Simulation summary

* amorphous 1:4:1 indium-gallium-zinc oxide, O atom (bonded to 1 In and 3 Ga at 1.84 to 2.61 Å), defect-free, quenched sample 6: r²SCAN (remark: such values missed their lab check; a learned potential made the glass) C_Q(¹⁷O) 3.20 MHz, quadrupolar asymmetry parameter η_Q 0.30